orthorhombic Bi$_4$I$_3$Br (#36)
functional: HSE06
computed direct band gap: 1.28 eV

tetragonal TlICl (#139)
functional: HSE06
computed direct band gap: 2.59 eV

monoclinic CdSbS$_2$Br (#12)
functional: HSE06
computed direct band gap: 2.38 eV

tetragonal GaAg$_2$Te$_2$Br (#119)
functional: HSE06
computed direct band gap: 0.82 eV
density: 5.52 g/cm^3
signed distance to the hull of all other phases (positive above): 39 meV atom⁻¹